Relaxed structures from a DFT study of an O dangling bond (backed by two Al) near the interface of amorphous Al2O3 on monolayer MoS2

They can include metastable forms and reference structures, such as a clean host or a free molecule. Learned potentials proposed many of the starting structures, and made any amorphous part.

A reaction's end (Al60H10Mo16O94S32), relaxed in HSE06+D3(BJ):
212
Lattice="12.6898 0 0 0 10.9897 0 0 0 19.6064" pbc="T T T"
S 0.475 7.197 1.547
S 0.448 1.723 1.63
S 3.645 1.711 1.564
S 6.812 1.709 1.559
S 9.988 1.708 1.566
S 2.048 4.447 1.589
S 5.224 4.45 1.564
S 8.399 4.452 1.56
S 11.582 4.452 1.563
S 3.651 7.189 1.558
S 6.813 7.197 1.567
S 9.979 7.205 1.557
S 2.072 9.941 1.571
S 5.234 9.945 1.562
S 8.399 9.946 1.559
S 11.546 9.948 1.575
Mo 2.063 0.794 3.102
Mo 5.229 0.79 3.099
Mo 8.396 0.79 3.095
Mo 11.561 0.782 3.117
Mo 3.643 3.536 3.112
Mo 6.813 3.538 3.103
Mo 9.99 3.546 3.101
Mo 0.465 3.555 3.139
Mo 2.06 6.288 3.098
Mo 5.228 6.277 3.105
Mo 8.401 6.281 3.097
Mo 11.575 6.29 3.086
Mo 0.457 9.026 3.086
Mo 3.656 9.017 3.098
Mo 6.821 9.033 3.103
Mo 9.981 9.032 3.106
S 3.647 1.698 4.635
S 6.813 1.705 4.639
S 9.977 1.713 4.634
S 5.23 4.447 4.647
S 8.402 4.452 4.641
S 11.562 4.487 4.634
S 0.468 7.202 4.629
S 3.644 7.194 4.643
S 6.818 7.198 4.639
S 9.991 7.199 4.631
S 2.049 9.927 4.595
S 5.231 9.948 4.638
S 11.573 9.937 4.644
S 8.404 9.954 4.637
S 0.468 1.702 4.654
S 2.064 4.471 4.656
H 1.953 10.622 6.603
H 8.335 6.945 6.786
H 9.025 1.999 7.089
H 6.879 9.439 7.163
H 3.202 2.313 7.34
O 11.378 3.499 7.34
O 2.237 2.619 7.379
O 2.252 10.888 7.48
H 7.485 9.554 7.586
O 11.653 6.558 7.702
O 8.522 6.857 7.727
O 10.546 9.121 7.674
O 12.331 0.631 7.845
O 4.711 2.033 7.796
O 9.433 1.639 7.877
O 0.742 8.879 7.876
O 6.624 4.557 8.023
O 3.845 4.783 8.124
Al 12.008 4.87 8.133
O 1.071 5.327 8.073
Al 1.322 1.302 8.247
Al 11.232 2.019 8.177
Al 10.235 7.524 8.198
Al 11.989 9.857 8.234
Al 0.764 7.128 8.312
O 2.719 7.564 8.331
Al 5.238 3.599 8.421
Al 2.196 4.044 8.488
Al 2.503 9.365 8.491
O 4.522 9.894 8.453
Al 7.111 6.067 8.623
O 5.605 7.131 8.6
Al 5.144 0.61 8.715
Al 3.948 6.409 8.785
O 6.815 1.077 9.147
O 0.49 2.754 9.222
Al 8.536 1.4 9.415
Al 5.514 8.729 9.377
O 2.345 1.093 9.682
O 10.856 1.92 9.935
O 11.569 4.814 9.861
O 10.101 7.201 9.902
O 0.228 7.299 10.012
O 12.017 9.899 10.017
O 9.348 0.03 10.168
O 5.25 3.384 10.21
O 2.626 3.748 10.17
O 7.591 6.189 10.321
O 6.867 9.351 10.266
O 2.146 9.645 10.252
O 4.849 0.539 10.52
O 3.694 6.154 10.538
O 8.02 2.574 10.644
Al 1.611 2.378 10.664
Al 11.784 3.256 10.68
Al 11.211 0.284 10.815
Al 11.524 6.386 10.754
Al 6.204 1.921 10.868
O 4.636 8.564 10.896
Al 0.568 8.835 10.911
Al 3.118 0.132 10.96
Al 3.991 4.444 11.118
Al 8.222 10.097 11.098
Al 8.935 7.135 11.32
O 0.131 0.943 11.394
Al 3.412 7.553 11.642
Al 5.624 9.953 11.743
O 0.496 3.248 11.842
Al 6.836 5.609 11.793
O 9.163 8.826 11.838
O 7.055 0.181 11.999
O 10.56 3.523 12.027
Al 8.844 3.123 12.068
O 10.238 6.22 12.102
O 1.752 7.922 12.136
O 2.602 1.661 12.153
O 12.563 5.696 12.25
O 5.317 4.967 12.293
O 12.05 8.419 12.319
O 3.902 10.341 12.428
O 10.632 10.829 12.496
O 5.878 2.282 12.625
O 2.871 4.378 12.645
O 7.709 4.315 12.678
O 7.744 6.791 12.74
Al 0.747 1.547 12.917
Al 10.546 9.113 13.014
Al 1 4.433 13.097
Al 10.95 4.931 13.084
Al 0.453 7.163 13.125
O 8.828 1.803 13.201
O 6.208 9.029 13.179
O 4.004 7.136 13.321
Al 7.089 1.253 13.611
Al 3.197 2.711 13.62
Al 10.324 1.05 13.704
Al 6.087 3.814 13.683
O 1.406 0.039 13.791
Al 3.141 10.838 13.87
Al 3.384 5.595 14.008
O 12 1.552 14.085
O 1.471 2.86 14.137
Al 8.119 5.717 14.094
O 1.553 5.881 14.134
Al 4.906 8.412 14.153
O 12.182 4.348 14.303
O 9.644 4.79 14.298
O 4.34 3.882 14.475
O 9.469 8.655 14.454
O 3.737 1.302 14.657
O 12.087 7.153 14.656
Al 7.486 9.15 14.742
O 6.881 2.618 14.812
O 6.564 5.248 14.796
O 6.952 10.91 14.788
O 3.656 9.507 14.924
O 11.716 9.758 14.912
Al 0.258 10.957 15.102
O 9.782 0.434 15.207
Al 12.59 2.837 15.382
O 6.027 8.252 15.48
Al 0.058 5.647 15.652
O 8.482 6.562 15.697
Al 10.142 7.129 15.735
O 3.642 5.859 15.803
Al 9.917 4.351 16.022
Al 12.54 8.383 15.977
Al 10.037 9.798 16.006
O 10.804 2.821 16.222
Al 4.438 4.334 16.232
O 1.147 9.636 16.204
O 0.506 1.301 16.256
Al 4.091 1.442 16.403
O 11.015 5.674 16.386
O 8.251 9.628 16.407
O 0.681 4.121 16.467
Al 2.881 9.533 16.5
Al 7.077 0.026 16.624
Al 7.034 2.757 16.573
Al 7.108 5.51 16.574
O 0.97 7.01 16.598
Al 9.856 1.397 16.67
O 3.371 3.021 16.81
O 8.347 4.134 16.768
O 10.897 8.348 16.754
O 5.745 1.317 16.871
O 5.921 4.09 17.038
O 8.168 1.442 17.128
Al 2.639 6.618 17.093
O 3.016 0.206 17.194
Al 5.58 8.079 17.167
O 3.642 8.142 17.301
O 10.575 0.001 17.47
Al 1.981 3.831 17.599
O 6.334 6.654 17.648
Al 1.37 0.794 17.675
O 5.962 9.782 17.678
H 11.345 10.867 18.05
O 2.615 5.3 18.193
H 5.475 10.208 18.386
O 1.545 2.372 18.547
O 0.359 10.856 18.708
H 0.585 10.005 19.072
H 1.046 2.374 19.38
